Calculated properties

ordered Mg0.875Zn0.125O [No. 10], P substitutional on O (site 4 of 4), 1 in every 16 substituted | PBE+D3(BJ) (remark: doubtful: it includes the strain energy of another functional's geometry) | ΔE_sub 9.3 eV
CuPt-ordered GaP0.5As0.5 [No. 160], Te substitutional on As, 1 in every 7 substituted | r²SCAN (remark: doubtful: it includes the strain energy of another functional's geometry) | ΔE_sub 1.4 eV
Al8Se7S [P3m1], Te substituting for Se (site 4 of 7), 1 in 28 | PBE+D3 (remark: doubtful: it includes the strain energy of another functional's geometry) | ΔE_sub 1.0 eV
MoNbSe3Te [No. 156], Sc substitutional on Nb, 1 in every 4 substituted | r2SCAN+rVV10 | ΔE_sub -0.8 eV
lead germanide PbGe [No. 216], P substitutional on Ge, 1 in every 16 substituted | MACE-MPA-0 (machine-learned potential) | ΔE_sub -0.2 eV
hexagonal trisodium phosphide [No. 194], Si substitutional on P, 1 in every 6 substituted | r²SCAN | ΔE_sub 2.6 eV
CN3Nb2Ti2 [No. 139], B substitutional on N (next to 2 Nb and 4 Ti), 1 in every 12 substituted | SevenNet-l3i5 (machine-learned potential) | ΔE_sub 2.0 eV
2H-gallium monosulfide, Sn substitutional on Ga, (0001)-oriented, in-plane biaxial strain of +1%, 1 of 16 sites doped | PBE+D3(BJ) | ΔE_sub 1.8 eV